formula & space group & case & method & remark & result \\
\hline
barium magnesium bismuth fluoride (BaMgBiF) & P4/nmm & - & PET-MAD-S 1.6 (machine-learned potential) & - & shear modulus (Hill average) 21.74 GPa; Young's modulus (Hill average) 54.58 GPa; elastic constant C11 78.88 GPa; elastic constant C12 13.16 GPa; elastic constant C13 27.14 GPa; elastic constant C33 46.62 GPa \\
Mg$_5$Bi intermetallic & R32 & (10$\bar{1}$0) slab, 8.0 Å thick film & r²SCAN+D3(BJ)-ATM & doubtful: it includes the strain energy of another functional's geometry & surface energy 0.7 J/m² \\
CoAg$_3$Cu$_2$ intermetallic & C2/m & (100) slab, 16.4 Å thick film & HSE06 hybrid DFT & - & calculated band gap 0.0 eV \\
scandium zinc gallium oxide (ScZn$_3$GaO$_6$) & R3m & neutral oxygen-site vacancy (V$_\text{O}$) (site 3 of 6), 33 atoms per supercell & HSE06 hybrid DFT & - & calculated widest gap near the Fermi level 1.761 eV; calculated gap between filled and empty levels 1.761 eV \\
iridium copper oxide (IrCuO$_3$) & C2/m & - & r2SCAN meta-GGA & - & mean distance from O to its 3 nearest neighbours 1.980 Å \\
As1 Ga2 P1 & Pmc2$_1$ & neutral phosphorus-site vacancy (V$_\text{P}$) (site 1 of 2), pure-element reservoirs, 32-atom supercell & HSE06 hybrid DFT & doubtful: it includes the strain energy of another functional's geometry & formation energy 3.6 eV \\
calcium gallium silicide (Ca$_3$Ga$_4$Si$_2$) & - & (110) slab, thickness ≈ 8 Å, indices referred to the ordered cell, Y substituted for the outermost Ca & DFT (PBEsol) & - & density of states within about 0.2 eV of the Fermi level 0.369 states/eV per atom \\
Al3 As6 In4 Sb1 & Cm & substitutional lead on the indium site (Pb$_\text{In}$) (site 1 of 4), 1-in-12 replacement & optB88-vdW & doubtful & net spin moment of the cell 0.181 μB; largest spin moment on one atom 0.032 μB \\
Fe$_5$Co$_6$Ga intermetallic & Immm & (001) slab, 11.9 Å thick film & DFT (PBEsol) & - & surface energy 2.8 J/m² \\
Sr2MnO3F & P4/nmm & - & MACE-MPA-0 (machine-learned potential) & not the ground state; without LO-TO splitting & highest zone-center phonon 490 cm⁻¹ \\
(11$\bar{2}$0)-oriented Cd1 S2 Se1 Zn2 surface & R3m & 7.9 Å thick film & r²SCAN+D4 & - & calculated band gap 2.5 eV \\
MgTiZn$_6$ intermetallic & P4/mmm & substitutional cadmium on the magnesium site (Cd$_\text{Mg}$), 1-in-4 replacement & r2SCAN meta-GGA & - & lattice constant a 4.011 Å; lattice constant c 7.547 Å; mean distance from the doped site to its 12 nearest neighbours 2.827 Å; change in volume per atom 0.323 % \\
scandium chromium hydride (Sc$_2$CrH$_6$) & Fm$\bar{3}$m & (111) slab, 11.2 Å thick film & r²SCAN+rVV10 & - & electron affinity 2.3 eV \\
Al5As4Sb & Imm2 & neutral Li interstitial, 30-atom cell, from the pure elements & SG4 & - & formation energy 0.1 eV \\
Al6 As3 Ga1 P4 & R3m & neutral arsenic-site vacancy (V$_\text{As}$) (site 1 of 3), 42 atoms per supercell & DFT-LDA & doubtful: the moment doesn't fit the electron count, so bands are partly filled on this k-mesh & net spin moment of the cell 0.749 μB; largest spin moment on one atom 0.227 μB \\
InSn$_3$ intermetallic & P$\bar{6}$m2 & (11$\bar{2}$0) slab, 6.6 Å thick film & DFT (PBEsol) & doubtful: the k-mesh, or the interpolation on it, may be too coarse & density of states within about 0.2 eV of the Fermi level 0.378 states/eV per atom \\
barium silver hafnium selenide (BaAg$_2$HfSe$_4$) & I222 & (001) slab, 12.8 Å thick film & PET-MAD-S 1.6 (machine-learned potential) & - & surface energy 0.3 J/m² \\
titanium nitride (Ti$_4$N$_5$) & I4/m & - & DFT (PBEsol) & - & formation energy -1.7 eV per atom \\
calcium cobalt palladium germanide (CaCoPdGe$_2$) & I$\bar{4}$m2 & (100) slab, 6.1 Å thick film & HSE06 hybrid DFT & - & density of states within about 0.2 eV of the Fermi level 0.386 states/eV per atom; spin polarisation near the Fermi level -2.80 % \\
PdAuSb2 & P-3m1 & (10-10) surface, 3.7 Å film & DFT (PBEsol) & - & surface energy 0.5 J/m² \\
Ti$_2$TaCu$_6$ intermetallic & P6/mmm & (10$\bar{1}$0) slab, 12.6 Å thick film & DFT-LDA & doubtful: it includes the strain energy of another functional's geometry & surface energy 2.9 J/m² \\
Sc$_4$AgCu$_2$Ga intermetallic & R$\bar{3}$m & (10$\bar{1}$0) slab, 6.7 Å thick film & r²SCAN+D3(BJ) & - & surface energy 1.8 J/m² \\
Ge1 Se4 Sn1 & P2$_1$/m & two-dimensional (2D) nanosheet, 2-layer-thick film & rev-vdW-DF2 & doubtful: the gap is so narrow that the bands may be crossed or inverted & calculated smallest direct gap 0.121 eV \\
calcium gold tin germanide (Ca$_3$AuSn$_3$Ge$_2$) & P$\bar{6}$2m & - & PET-OMAD-S (machine-learned potential) & - & elastic constant C44 20.50 GPa; Poisson's ratio (Hill average) 0.331; longitudinal speed of sound in a polycrystal 3.616 km/s; transverse speed of sound in a polycrystal 1.817 km/s; elastic Debye temperature 210.7 K \\